Simulation summary

CHGNet 0.3.0 (machine-learned potential) predicts that TiGaSi in Cmcm (-0.8% uniaxial strain along [010]) has an atomic volume of 15.3 Å^3/atom.
HSE predicts that LuHfTaO6 in P42nm has a calculated lowest direct band-gap energy E_dir of 5.247 eV.
optB88-vdW gives TiNbAlC in P-3m1 a DOS near E_F (about ±0.2 eV) of 0.320 states/eV per atom.
BEEF-vdW predicts that NaGaAs in C2/m (-3% biaxial strain in the (001) plane) has an atomic volume of 23.6 Å^3/atom.